Computed values

- monoclinic HfO₂, Nb_Hf–Sr_Hf center, charge -1, atom: Sr with 7 O at 2.28 to 2.47 Å, part of the defect: HSE06 ΔSCF on r2SCAN geometries (remark: such values missed their lab check, which had only other elements) core-level Sr 3d binding-energy shift (relative to Sr on Hf's site at charge -2) 0.38 eV